First-principles data

| Compound | Symmetry | Case | Theory | Result |
|---|---|---|---|---|
| SnCdYb | P$\bar{6}$2m, No. 189 | - | r2SCAN | volume 26 Å³ per atom |
| Pd$_{6}$RhFe | P4/mmm, No. 123 | - | r2SCAN | volume 15 Å³ per atom |
| Mn$_{3}$Sr$_{4}$O$_{10}$ | I4/mmm, No. 139 | - | r2SCAN+U shifted to the HSE06 gap | calculated onset above band gap 0.43 eV; onset of direct absorption at 10 per μm 2.67 eV; direct absorption at 589 nm 0.00 per μm; efficiency of an ideal solar cell 0.5 μm thick by direct absorption 11.6 % |
| Ru$_{2}$CoTa | P4/mmm, No. 123 | - | r2SCAN | net moment 0.0 μB per atom |
| InAu$_{5}$Sr | I$\bar{4}$m2, No. 119 | - | r2SCAN | reflectance (450 nm) 58 %; reflectance (550 nm) 69 %; reflectance (633 nm) 68 %; reflectance (650 nm) 67 % |
| Al$_{3}$NiCa | Pnma, No. 62 | - | r2SCAN | bulk modulus 80 GPa |
| Au$_{2}$CoF$_{8}$ | C2/m, No. 12 | - | r2SCAN+U+rVV10 | log moment slope with log volume -0.01; hydrostatic bulk modulus 65.1 GPa |
| Sr$_{3}$Sb$_{2}$ | Pnma, No. 62 | - | r2SCAN+rVV10 | energy above hull 0.0 meV/atom; cohesive energy 3.54 eV/atom; density 4.49 g/cm³; formation energy with spin-orbit coupling -1.258 eV/atom |
| Pd$_{2}$FeNa$_{3}$O$_{6}$ | P$\bar{1}$, No. 2 | - | r2SCAN+U | mean Bader basin volume (Na) 7.6 Å³; mean Bader basin volume (Fe) 7.9 Å³; mean Bader basin volume (Pd) 12.8 Å³; mean Bader basin volume (O) 12.9 Å³ |
| GaHTe | Cm, No. 8 | - | HSE06 | calculated least direct gap 2.33 eV; calculated band gap with spin-orbit coupling 1.85 eV; calculated least direct gap with spin-orbit coupling 2.18 eV |
| InScLa | P4/nmm, No. 129 | - | r2SCAN | width of hyperbolic range 0.00 eV; mean interband ε2 from 800 to 2500 nm 28 |
| AlMgCa | Pmmn, No. 59 | - | r2SCAN | states at the Fermi level 0.40 per eV per atom |
| GaRu$_{5}$Mo$_{2}$B$_{2}$ | P4/mbm, No. 127 | ruthenium-99 Mössbauer spectra | r2SCAN | mean isomer shift against Ru metal -0.21 mm/s |
| Y4PdZn2Al | R-3m | - | r2SCAN | interband ε2 (0.5 eV) 69; interband ε2 (0.75 eV) 32; interband ε2 (1 eV) 20; interband ε2 (1.25 eV) 15; interband ε2 (1.5 eV) 18; interband ε2 (2 eV) 16 |
| Rh$_{4}$MnGe$_{2}$ | R$\bar{3}$m, No. 166 | - | r2SCAN | volume 15 Å³ per atom |
| C$_{3}$H$_{14}$F$_{2}$N$_{2}$O$_{13}$S$_{2}$U$_{2}$ | P2$_{1}$, No. 4 | - | r2SCAN+rVV10 shifted to the HSE06 gap | refractive index at long wavelengths 1.65; electronic permittivity 2.74; refractive index at 589 nm 1.68; birefringence at long wavelengths 0.078; birefringence at 589 nm 0.075; Abbe number 42 |
| Y$_{6}$Sr$_{7}$SeF$_{30}$ | R$\bar{3}$, No. 148 | - | r2SCAN | bulk modulus 94 GPa |
| Sr3Ga10GeO20 | C2/m | - | r2SCAN + SOC | valence spin splitting 0.00 meV; valence spin splitting coefficient α 0.00 eV Å; conduction spin splitting 0.00 meV; conduction spin splitting coefficient α 0.00 eV Å |
| CuPb$_{3}$O$_{4}$ | Cmcm, No. 63 | - | r2SCAN+rVV10 | hole mass (along a) 0.38 m_e; hole mass (along c) 2.1 m_e |
| InAs$_{3}$ | R$\bar{3}$m, No. 166 | - | r2SCAN | nearest neighbours (As–As) 2.44 Å; nearest neighbours (In–As) 2.77 Å |
| rock salt RaS | - | - | r2SCAN+rVV10 | distance to the next valence band 0.00 eV |
| Pd$_{6}$Y$_{2}$Si | R$\bar{3}$m, No. 166 | - | r2SCAN | volume 17 Å³ per atom |
| Y2FeIr4B4 | Fmmm | - | r2SCAN | net moment 0.0 μB per atom |
| Zr3Ag2Zn4 | P-3m1 | - | r2SCAN | permittivity at 633 nm (ε1) 0.80; permittivity at 633 nm (ε2) 20 |